Computed values

Task: estimate the HSE06+D3 result for carbon diselenide (CSe₂) (space group P4₂/mnm).
Answer: mean electron effective mass 1.22 electron masses

Task: estimate the r²SCAN+D3(BJ)-ATM result for Magnéli phase Ti₉O₁₇ (+1% biaxial strain in the (010) plane).
Answer: density of states within about 0.4 eV of the Fermi level 0.524 states/eV per atom, energy relative to the unstrained cell 2.452 meV/atom and mean in-plane stress, positive in tension 3.628 GPa

Task: estimate the DFT-r2SCAN result for TiFe₂Sn (space group P4/mmm).
Answer: bulk modulus 198 GPa

Task: estimate the MACE-MPA-0 (machine-learned potential) result for CoNiAgCu (space group Pmm2) (+1% uniaxial strain along [001]).
Answer: energy relative to the unstrained cell 0.572 meV/atom and uniaxial stress, positive in tension 1.367 GPa